Computed values

the reaction MoO2(acac)2* → MoO(acac)2* + O* on Mo(110) precovered with 9.1 O per nm², 1.75 nm² cell, acac: acetylacetonate
functional: optB88-vdW//rev-vdW-DF2
remark: the same calculation in rev-vdW-DF2 missed its lab check on clean surfaces' barriers; the saddle is mainly another motion than the bond's breaking; it binds differently on the clean surface
ETS(covered) − ETS(clean), both relative to the gas phase: 1.11 eV